Calculated properties

We ran r²SCAN on a-In34.8Hf4.3O60.9 (remark: a learned potential made the glass) and found that its static dielectric constant is 17.1.
When amorphous Nb41La26Al20Bi13 oxide is calculated with r²SCAN (remark: a learned potential made the glass), the static dielectric constant is 22.1.
We ran r²SCAN on a-Sn27.6Al6.9O65.5 (remark: a learned potential made the glass) and found that its static dielectric constant is 14.7.
When a-GaSiTe (atomic ratio Ga:Si:Te = 30:11:59) is calculated with r²SCAN (remark: a learned potential made the glass), the static dielectric constant is 12.9.
We ran r²SCAN on amorphous Si41Se59 (remark: a learned potential made the glass) and found that its static dielectric constant is 6.49.
When a-Y–Zr–Mg–O–N (35.1 at.% Y, 4.7 at.% Zr, 3 at.% Mg, 41.1 at.% O and 16 at.% N) is calculated with r²SCAN (remark: a learned potential made the glass), the static dielectric constant is 22.4.
When a-AsTeSe (atomic ratio As:Te:Se = 48:12:40) is calculated with r²SCAN (remark: a learned potential made the glass), the static dielectric constant is 15.2.
We ran r²SCAN on amorphous Si68Mg32 oxide (remark: a learned potential made the glass) and found that its static dielectric constant is 5.85.